Simulation summary

An ordered monolayer of the thiol C11H22S (R-SH → RS* + ½ H2, R = undec-10-enyl) on unmodified cobalt (0001) (4.76 molecules per nm², 1 per cell) was studied in r2SCAN+rVV10 on rev-vdW-DF2 geometries (remark: not checked against measurements; uncertain by about 0.2 μB), where its change in the ferromagnetic slab's spin moment on coating equals 0.0 μB per molecule.
Within r2SCAN+rVV10 on rescaled rev-vdW-DF2 geometries, Sb_Si in tetragonal MoSi2(110) (Mo/Si termination, site depth 4.5 Å) (remark: the same calculation in rev-vdW-DF2 missed its lab check on pure metals) is found to have a substitution energy (Sb taken from gaseous SbH3 minus 3/2 H2, Si returned to solid Si) of 0.81 eV.
a shorted capacitor of wurtzite Al0.67Sc0.33N (0001) between Ti-ended TiN(111) electrodes (8 cation planes thick, ordered alloy with zigzag chains of the rarer cation, rock-salt TiN strained to fit the film, abrupt single-domain model, with Hf in place of all the outermost cations at its top interface, polarized away from the top interface, at the interface that the polarization points away from) was studied in r2SCAN+rVV10 (remark: not checked against measurements; the electrode is strained by up to 5.6%), where its areal density of contacts from the film's N to the electrode's Ti equals 25.3 per nm², its shortest length of contacts from the film's N to the electrode's Ti equals 2.01 Å, its mean length of contacts from the film's N to the electrode's Ti equals 2.17 Å, its areal density of contacts from the film's Hf to the electrode's Ti equals 43.4 per nm², its shortest length of contacts from the film's Hf to the electrode's Ti equals 2.85 Å and its mean length of contacts from the film's Hf to the electrode's Ti equals 3.38 Å.
Al(acac) adsorbed on Rh(100) (acac: acetylacetonate) was studied in rev-vdW-DF2, where its net Bader charge on the adsorbate equals 0.81 e, its work function change on adsorption (one adsorbate per 1.16 nm²) equals -0.48 eV and its highest harmonic wavenumber of the adsorbate equals 3044 cm-1.